We ran LAK ΔSCF on r2SCAN geometries on a Zn atom (neighbours O at 1.88, 1.91, 2.08 and 2.39 Å; nearest metal Zn at 3.08 Å; 2.67 Å from the defect) at interstitial H (charge +1; as a hydroxyl; nearest metals Zn at 2.6 Å, Ga at 2.6 Å, Zn at 2.7 Å, In at 2.8 Å and In at 3.2 Å) in non-crystalline InGaZnO4 formed by cooling at 3 kelvin per picosecond (remark: not checked against measurements; a learned potential made the glass; includes a lasting rearrangement of the glass; without the cell's charged background, about 0.2 eV higher per unit of positive charge) and found that its Zn 2p core-level binding energy shift relative to the Zn average in the defect-free film is 0.72 eV.